Computed values

LaNiAl<sub>3</sub> in I4mm
functional: PET-OMat-S (machine-learned potential)
K<sub>0</sub>: 82 GPa